monoclinic Na5GaGe2 (sodium gallium germanide) (#11), (001) facet | r²SCAN (remark: on (001), C next to Na, H to Ge) | final-state energy for CH4 dissociation onto adjacent sites (r2SCAN): 1.38 eV